Simulation summary

compound, space group, theory, remark, reciprocal of the direction-averaged inverse hole effective mass [m_0]
BaTiTa2O8, C2/m, PBEsol, doubtful, 2.479
MgCd2Hg3Te6, P3m1, r2SCAN, doubtful: the gap is so narrow that the bands may be inverted, 0.086